Computed values

- Fe$_{12}$Pt$_3$Co (P4/mmm): DFT (PBEsol) net magnetic moment 2.22 μB per atom
- Sn$_2$Fe (I4/mcm), under +1.5% shear between [100] and [001]: MVS net magnetic moment 0.60 μB per atom
- PtCo$_4$Ti (F$\bar{4}$3m), (111) in-plane biaxial strain of -1.5%: DFT-LDA net magnetic moment 0.76 μB per atom
- Ni$_5$Pt$_2$Co (I4/mmm), +1.5% uniaxial deformation along [001], cell otherwise fixed: DFT (PBEsol) net magnetic moment 0.69 μB per atom
- calcium cobalt aluminum oxide (Ca$_{2}$CoAlO$_{6}$) (No. 12), cell parameters taken from Ca$_{2}$IrAlO$_{6}$: HSEsol net magnetic moment 0.20 μB per atom
- NiPtCo$_2$Si$_4$ (Amm2): r²SCAN+rVV10 net magnetic moment 0.12 μB per atom
- AlPt$_2$Cr (P4/mmm): DFT (PBEsol) net magnetic moment 0.00 μB per atom
- Cu$_2$Co (P$\bar{3}$m1), +3% (0001) biaxial strain, out-of-plane dimension fixed: DFT (PBEsol) net magnetic moment 0.52 μB per atom
- Zn$_2$SbNi$_3$O$_8$ (R$\bar{3}$m): DFT (PBEsol) (remark: not the ground state) net magnetic moment 0.36 μB per atom
- Ni$_6$CoW (P4/mmm): HSEsol net magnetic moment 0.39 μB per atom
- NiCo$_3$Ru$_3$ (I4mm), (001) in-plane biaxial strain of -4.5%: HSEsol (remark: doubtful: the cells may be in different spin or electronic states, so their differences needn't come from the stated change) net magnetic moment 1.19 μB per atom
- Ni$_2$CuMg$_5$O$_8$ (P4/mmm): r2SCAN meta-GGA (remark: doubtful) net magnetic moment 0.19 μB per atom
- CoMo$_5$Ti$_2$ (Pmmm): r2SCAN meta-GGA net magnetic moment 0.15 μB per atom
- Cu$_2$PdCo$_2$ (C2/m), ↑↑↓: r2SCAN meta-GGA net magnetic moment 0.28 μB per atom
- LaMoO4 (C2/c): r2SCAN meta-GGA net magnetic moment 0.17 μB per atom
- Ti2ZrMoTe8 (P2/m): r²SCAN+rVV10 net magnetic moment 0.18 μB per atom